Computed values

* Li2TeO3 in C2/c: HSE06@PBE calculated bandgap energy 4.62 eV